Simulation summary

tetragonal palladium oxide
functional: r²SCAN+rVV10//rev-vdW-DF2
remark: not checked against measurements; counts from a falsely ferromagnetic state of an element
ΔHf: -0.62 eV/atom
experiment: formation enthalpy = -27.6 kcal/mol (298 K)